First-principles data

Calculations on a substitutional Mo impurity at the Si site (MoSi) in zinc-blende silicon carbide (3C polytype, charge 0, spin 1, about Td symmetry, nucleus: C with 3 Si at 1.87 Å and 1 Mo at 2.03 Å, 2.03 Å from the atom with the most spin, mean of 4 alike) with HSE06 hybrid DFT yield a smallest-magnitude principal value of the ¹³C hyperfine tensor of -13.2 MHz, a principal ¹³C hyperfine coupling constant of intermediate magnitude of -13.2 MHz, a ¹³C hyperfine principal value A<sub>zz</sub> (largest in magnitude) of -14.4 MHz and a core-polarization contribution to the ¹³C isotropic hyperfine coupling constant of 1.29 MHz.